Simulation summary

r²SCAN predicts that a (10-10) film of NaHg2 (about 14 Å thick) has a D(E) averaged from about 0.2 eV below to about 0.2 eV above EF of 0.395 states/eV per atom.

PBEsol gives the (11-20) surface of BiPd (P63/mmc) (8.5 Å film) a D(E) averaged from about 0.2 eV below to about 0.2 eV above EF of 0.510 states/eV per atom.